Compound; Space group; Case; Theory; Remark; Result
hydroxyl-covered β-Ga2O3(010) slab with 5.8 terminal and 5.8 bridging OH per nm² of surface; -; "surface Ga atom (bonded to 6 O; 3.2 Å below the surface's top heavy atom; one of 4 alike)"; r2SCAN ΔSCF on r2SCAN+rVV10 geometries; "its lab check passed, but had no case like this; its calibration, in a metal, may not carry over"; core-level Ga 2p3/2 binding energy (from the vacuum level, calibrated to one measured line) 1122.49 eV
amorphous InGaZnO4 of low density (4.75 g/cm³); -; "Ga atom (bonded to 4 O; 3.34 Å from the defect) at interstitial H (charge +1; as a hydroxyl; nearest metals Ga at 2.4 Å, In at 2.6 Å, Zn at 2.8 Å, Ga at 3.2 Å and Zn at 3.3 Å)"; DFT-r2SCAN; "not checked against measurements; a learned potential made the glass; without the cell's charged background, about 0.2 eV higher per unit of positive charge; with the core hole its sign may differ"; "initial-state Ga 1s binding-energy shift (relative to its element's mean in the defect-free film) -0.18 eV; initial-state Ga 1s binding-energy shift (relative to the same atom without the defect) 0.14 eV"
Al-terminated θ-CuAl2(100) with one adsorbed Cl atom per cell; -; cut with its top layer 1.09 Å above the next (Al) layer, 115 Å² surface cell; DFT-r2SCAN; "not checked against measurements; the bare face reconstructs in this cell; includes a change of the whole surface's reconstruction"; "fraction of reflected electrons that keep their in-plane wavevector 0.69; fraction of electrons reflected into another band 0.26"
α-gallium(III) nitride; -; H_i-P_N, charge -1, Cs symmetry, local vibrational mode: the 3rd highest of 3; RPBE at r2SCAN's lattice; -; harmonic wavenumber 1183 cm-1
wurtzite aluminum nitride; -; Si_Al, charge 0, spin 1/2, about Cs symmetry, nucleus: Al with 4 N at 1.88 to 1.91 Å, 5.22 Å from the atom with the most spin, mean of 2 alike; PBEsol on HSE06 geometries; this charge is never the stable one; "quadrupole coupling eQVzz/h of ²⁷Al 2.11 MHz; net spin on the atom (in its Voronoi cell) 0.010 electrons"
thermally driven atomic layer deposition of molybdenum on its own (110) surface with H2O dosed after Mo((CH3)3CN)2Cl2; -; doses: 10 Pa for 2 s then 100 Pa for 10 s, with 5 s purges; a mean-field microkinetic model on rev-vdW-DF2 (worse than guessing on published processes); "this model missed its lab check; the model has no sink for the precursor's carbon, so any that stays limits growth; saturation is unsure, as dense layers rebuild the surface; no growth of Mo, with solid MoO2 favoured; that may be false, as this functional puts deposition too far uphill"; net Mo growth per cycle (400 °C) 0.00 atoms/nm²
surface of dried amorphous SiO2, with exposed Si atoms under strain and 1.4 free OH per square nanometre; -; "surface Si atom (bonded to 3 O, and to C of the adsorbate; 1.4 Å below the adsorbate-free surface's top heavy atom) beside reacted HfCp2Me2 (split into C11H13Hf (on O) and CH3 (on Si)), adsorbate coverage of 0.69 per nm²"; HSE06 ΔSCF on r2SCAN+rVV10 geometries; "its lab check passed, but had no case like this; one small patch, and a learned potential made the glass; the surface is metastable, as it has a lower form; other products may be lower"; "core-level Si 2p3/2 binding energy (from the vacuum level of the adsorbate-free surface, calibrated to one measured line) 108.48 eV; core-level Si 2p3/2 binding-energy shift (relative to the substrate's own line) -0.37 eV"
amorphous HfO2 with 6.7 OH per nm²; -; "reaction O-H* + HfCp2Cl2 → O-Hf(C5H5)Cl2* + CpH (HfCp2Cl2 = dichlorobis(cyclopentadienyl)hafnium) at a full inhibitor layer of acetylacetone (enol) (bound by Hacac + OH* → C5H7O2* + H2O; 3.3 per nm²), 1.19 nm² cell"; ωB97M-V//r2SCAN+rVV10; "not checked against measurements; from a constrained structure, not a true saddle; one patch of a glass that a learned potential made"; "transition-state energy (relative to the separated reactants) 3.23 eV; activation barrier (from the adsorbed state) 4.05 eV; shift of the transition-state energy by the inhibitor (inhibited less uninhibited surface, each at its best site) 3.89 eV"
orthorhombic hafnium copper silicide (HfCuSi); Pnma; r²SCAN geometry, b < a < c setting; r2SCAN+SOC; -; "ballistic conductance per area (across the (001) plane) 0.334 ×10¹⁵ S/m²; ballistic conductance per area (across the (100) plane) 0.468 ×10¹⁵ S/m²; ballistic conductance per area (across the (010) plane) 0.370 ×10¹⁵ S/m²; ballistic conductance per area (across the (110) plane) 0.392 ×10¹⁵ S/m²; ballistic conductance per area (across the (101) plane) 0.436 ×10¹⁵ S/m²; ballistic conductance per area (across the (011) plane) 0.367 ×10¹⁵ S/m²"
the gas-phase dissociative electron attachment e⁻ + PCl → P + Cl⁻; -; -; B2GP-PLYP-D3(BJ)//ωB97X-D3(BJ); not checked against measurements; thermochemical threshold energy at 0 K -0.24 eV
gaseous SrCl2⁻; -; doublet, anion of: strontium dichloride; ωB97X-D3(BJ); -; "harmonic wavenumber (mode 1 of 3 in ascending order) 66 cm-1; harmonic wavenumber (mode 2 of 3 in ascending order) 248 cm-1; harmonic wavenumber (mode 3 of 3 in ascending order) 270 cm-1"
gaseous GeBr2; -; name: dibromogermylene; r2SCAN-D4//ωB97X-D3(BJ); not checked against measurements; "adiabatic ionization energy 9.50 eV; vertical electron affinity 1.43 eV; adiabatic electron affinity 1.69 eV; anion vertical detachment energy 1.85 eV"